We ran PBEsol on an As-on-S substitution in NaIrS₂ (R-3m) (1 in 26) (remark: doubtful: the moment doesn't fit the electron count, so bands are partly filled on this k-mesh) and found that its total magnetic moment per cell is 0.749 μB and its highest spin magnetic moment among all atomic sites is 0.082 μB.